First-principles data

At the r2SCAN on r2SCAN+rVV10 geometries level, a surface Mo atom (bonded to 10 Mo, and to 3 C of the adsorbate; level with the adsorbate-free surface's top heavy atom) beside the adsorbed product of the step aniline → NHPh* + H* (aniline dissociates at a bond to H) on clean Mo(110) surface (0.89 nm⁻² coverage) (remark: the product may have lower forms) shows a Bader charge of Mo (ground state) of 0.31 e and a Bader charge of Mo (with the core hole, counting its charge) of -0.16 e. According to DFT (PBEsol), a random distribution of Si on the Ta sublattice of TaSi2 (tantalum disilicide) (P6222, hexagonal) (c = 12.2/100 per lattice site, or 37% relative to Ta sites only) (remark: the lattice partly rebuilt itself on relaxing) has a typical distance from Ta to the nearest Ta of 3.23 Å, a typical distance from Ta to the nearest Si of 2.59 Å and a typical distance from Si to the nearest Si of 2.46 Å. At the ωB97M-V//PBE0-D3(BJ) level, the gas-phase reaction SnMe3(OtBu) → SnMe3(OH) + Me2C=CH2 (remark: not checked against measurements) shows an activation enthalpy at 298 K (one step) of 250.2 kJ/mol, a Gibbs energy of activation at 298 K and 1 bar (one step) of 246 kJ/mol, a Gibbs energy of activation at 500 K and 1 bar (one step) of 245 kJ/mol and a Gibbs energy of activation at 700 K and 1 bar (one step) of 243 kJ/mol. According to r2SCAN+rVV10, phenylphosphonic acid adsorbed on clean Ru(0001) surface (in-plane cell area 1.01 nm²) has a shortest distance from the molecule's C to the surface's Ru of 2.13 Å, a shortest distance from the molecule's O to the surface's Ru of 2.17 Å, an elongation of the molecule's most stretched C-C bond on adsorption of 5 % and a net Bader charge of the adsorbed molecule of -0.63 e. According to harmonic transition-state theory on rev-vdW-DF2, HBr* dissociation to Br* and H* on the Si-terminated (112) surface of tetragonal MoSi2 (remark: this method missed its lab check on barriers) has a log10 of the forward rate constant in s⁻¹ (200 °C) of 12.1, a log10 of the forward rate constant in s⁻¹ (300 °C) of 12.1, a log10 of the forward rate constant in s⁻¹ (400 °C) of 12.0, a log10 of the backward rate constant in s⁻¹ (300 °C, per site at unit coverages) of -2.5 and a log10 of the reaction probability per collision from the gas (300 °C) of -0.2. According to PBE0-D3(BJ)//ωB97X-D3(BJ), the gas-phase reaction of CpNi(η³-C3H5) with BH3 to give CpNiH and BH2CH2CHCH2 (remark: not checked against measurements) has a reaction enthalpy at 298 K of 67.4 kJ/mol. At the PBE0-D3(BJ)//ωB97X-D3(BJ) level, dissociative electron capture by RhH(PF3)2 in the gas phase giving RhH(PF3) + PF3⁻ (remark: not checked against measurements) shows a thermochemical threshold energy at 0 K of 1.80 eV. According to r2SCAN+rVV10, an inhibitor layer of ethanol (bound by EtOH → C2H5O* + ½ H2) on clean Cu(111) surface (in-plane cell area 1.48 nm²) (remark: this method missed its lab check on layers' densities and losses) has a reaction energy per added molecule (from 4 to 4.7 per nm²) of -0.37 eV and a reaction energy per added molecule (from 4.7 to 5.4 per nm²) of -0.08 eV. At the r2SCAN meta-GGA level, the fcc Cu(001) / Ni-terminated CsCl-type NiAl(001) junction (bottom-up sequence, lattice matching 5:4 (surface cells), largest strain 0.7%, in-plane rotation of close-packed rows 27° per successive crystal) (remark: an idealized interface) shows an interlayer spacing (between the lower Cu and the upper NiAl) of 1.95 Å, a shortest Cu-Al distance (between the lower Cu and the upper NiAl) of 3.08 Å and a shortest Cu-Ni distance (between the lower Cu and the upper NiAl) of 2.30 Å. According to B2GP-PLYP-D3(BJ)//ωB97X-D3(BJ), dissociative ionization of gas-phase ReOCl2 by electron impact to give ReOCl⁺ + Cl + 2e⁻ (remark: not checked against measurements) has a thermochemical threshold energy at 0 K of 13.44 eV. According to PBEsol on r2SCAN geometries, the (111)-plane intrinsic stacking fault in a random ZnSe0.5Te0.5 solid solution with the zinc blende structure (unsegregated) (remark: the same calculation in r2SCAN missed its lab check) has a fault energy of 19.8 mJ/m². According to r2SCAN ΔSCF on r2SCAN+rVV10 geometries, an O atom (bonded to C; O-C 1.18 Å) of intact adsorbed CoCp(CO)2 on bare CoSi2(111), ending in a Si-Co-Si trilayer (coverage 0.91 per nm²) (remark: not checked against measurements; partly dissociated, with a bond stretched by over 18%) has a core-level O 1s binding-energy shift (relative to O bonded to C in gaseous CoCp(CO)2, after adding the adsorbate-free surface's work function) of -2.59 eV, an initial-state part of the O 1s shift (relative to O bonded to C in gaseous CoCp(CO)2, after adding the adsorbate-free surface's work function) of 0.20 eV and a final-state (screening) part of the O 1s shift (relative to O bonded to C in gaseous CoCp(CO)2, after adding the adsorbate-free surface's work function) of -2.79 eV. At the rev-vdW-DF2 level, S in place of one Rh atom in the top plane of the Rh(110) surface (remark: this method missed its lab check on pure metals) shows a substitution energy (S taken from gaseous H2S minus H2, Rh returned to solid Rh) of -1.68 eV and a segregation energy (from the like site 5.2 Å deep, negative if this site is favored) of -2.49 eV. According to HSE06+rVV10 on r2SCAN+rVV10 geometries, one Mo atom on free-standing monolayer 1H-MoS2 with one Mo vacancy (adsorption geometry, 80-atom sheet under periodic boundary conditions) has a highest filled level relative to the vacuum (on the atom's side) of -6.45 eV and a lowest empty level relative to the vacuum (on the atom's side) of -4.27 eV. At the r2SCAN+rVV10 level, the band of the skeletal bend at N bonded to two C and Si (mixed with the skeletal bend at Si bonded to C and three N; one mode per cell) at the reacting site after the step N-H* + SiMe2(NMe2)2 → N-SiMe(NMe2)2* + CH4 on β-Si3N4(0001) with 6.0 NH2 and 6.0 NH per nm² (1.5 nm² cell) (remark: not checked against measurements; the product may have lower forms) shows an infrared intensity (per cell, field normal to the surface) of 2.6 km/mol. According to r2SCAN+rVV10, the reaction O-Sn(NMe2)3* + H → O-Sn(NMe2)2(NMeCH2)* + H2 (hydrogen abstraction by a radical; following O-H* + Sn(NMe2)4 → O-Sn(NMe2)3* + HNMe2; the grafted Sn is bonded to one O of the surface) on low-cristobalite SiO2(101) with 4.9 single silanol groups per square nanometre (in-plane supercell area 1.63 nm²) has a zero-point correction to the adsorption energy before reaction of 0.00 eV and a zero-point correction to the reaction energy (from the separated reactants to the separated products) of -0.10 eV. At the r2SCAN meta-GGA level, an O atom (bonded to 4 In; 3.84 Å from the defect) at an O vacancy holding two H (charge 0; as two H on metals; the missing O was bonded to 4 In; nearest metals In at 2.0 Å, In at 2.2 Å, In at 2.3 Å, In at 2.6 Å and In at 3.7 Å) in amorphous In2O3 (remark: such values missed their lab check; a learned potential made the glass) shows a quadrupole coupling C_Q of ¹⁷O of -2.40 MHz and a field-gradient asymmetry η of 0.45. At the HSE06 + transition-state theory with r2SCAN prefactors level, H_O in a-InZnO (In:Zn = 2:1) (mean of the values at the individual sites) (remark: a learned potential made the glass; not checked against measurements; in r2SCAN it would probably ionise first at some sites) shows a log10 of the lowest-barrier hop's rate per second (charge +1, H moves among the metals, at 100 °C) of -2.9, a log10 of the lowest-barrier hop's rate per second (charge +1, H moves among the metals, at 250 °C) of 1.8 and a log10 of the lowest-barrier hop's rate per second (charge +1, H moves among the metals, at 400 °C) of 4.4. At the HSE06 on r2SCAN geometries level, a Ga atom (bonded to 5 O; 2.55 Å from the defect) at interstitial H (charge +1; as a hydroxyl; nearest metals Ga at 2.4 Å, Zn at 2.5 Å, Ga at 2.5 Å, Ga at 2.8 Å and In at 2.9 Å) in amorphous In-Ga-Zn oxide (In:Ga:Zn = 2:2:1) (remark: such values missed their lab check; a learned potential made the glass; includes a lasting rearrangement of the glass) shows a quadrupole coupling C_Q of ⁷¹Ga of 16.0 MHz. According to ωB97M-V/SMD//B3LYP-D4, the hydrolytic cleavage of the Ge-Ge bond of Ge(GeH3)3-GeH3 in liquid water (cluster model for Ge) (3 additional explicit water molecules, pure water, direct pathway without an adduct) (remark: this method missed its lab check) has an electronic energy of the reactant complex relative to the separated reactants of -25.9 kJ/mol, an electronic energy of the first intermediate relative to the separated reactants (with the bond broken and a new group on the center) of 129.0 kJ/mol, an electronic energy of the second transition state relative to the separated reactants (H transfer) of 130.1 kJ/mol, an electronic energy of the second intermediate relative to the separated reactants (with the bond broken and a new group on the center) of 129.0 kJ/mol, an electronic energy of the third transition state relative to the separated reactants (H transfer) of 129.6 kJ/mol and an electronic energy of the product complex relative to the separated reactants of 10.6 kJ/mol. At the HSE06 ΔSCF on r2SCAN+rVV10 geometries level, Al2O3(0001) (α phase, fluorinated, bridging F: 15.3 nm⁻²) (remark: its lab check passed, but had no case like this; its calibration, in a metal, may not carry over) shows a core-level Al 2p3/2 binding energy (interior line, about 3 Å deep, from the vacuum level, calibrated to one measured line) of 81.37 eV. At the HSE06 ΔSCF on r2SCAN+rVV10 geometries level, an N atom (in C8H25HfN4; bonded to H, 2 C and Hf) of reacted Hf(NMe2)4 (turned into C8H25HfN4 (with H from the slab, on O and Ti)) on hydroxylated anatase TiO2 (001) facet with 4.7 singly coordinated OH groups per nm² (0.78 nm⁻² coverage) (remark: its lab check passed, but had no case like this; the real surface's full reconstruction is left out; other products may be lower) shows a core-level N 1s binding energy (from the vacuum level of the adsorbate-free surface, calibrated to one measured line) of 405.18 eV. According to harmonic transition-state theory on r2SCAN+rVV10//rev-vdW-DF2, the reaction CH3* → CH2* + H* on Al-terminated RuAl(100) precovered with 5.6 CH3 per nm² (1.07 nm² cell) (remark: the same calculation in rev-vdW-DF2 missed its lab check on clean surfaces' barriers) has a log10 of the backward rate constant in s⁻¹ (300 °C, per site at unit coverages) of 4.5. At the r2SCAN+rVV10 level, wurtzite GaN with La on 33.3% of the cation sites ((0001) film at -1% biaxial strain, one quasi-random Ga32La16N48 cell) (remark: not checked against measurements) shows a static permittivity perpendicular to c (at fixed strain) of 17.59 and a static permittivity along c (at fixed strain) of 19.35.